Calculated properties

According to DFT (PBE), B3AsO6 (space group C2) has a V/N of 36.9 Å³/atom. According to DFT (r2SCAN), YMn2As2 (space group I4/mmm) has a net spin moment of 0.00 μB/atom.